h-BN in P63/mmc, Mg-on-B substitution, at the measured lattice, charge 0, spin 1/2, about C1 symmetry, nucleus: B with 3 N at 1.41 to 1.47 Å, 3.97 Å from the atom with the most spin by r2SCAN on HSE06 geometries (remark: in a test radical the isotropic part was over 25% off the all-electron value) → isotropic ¹¹B hyperfine coupling a 1.95 MHz, axial ¹¹B hyperfine coupling b (A∥ = a + 2b) 2.80 MHz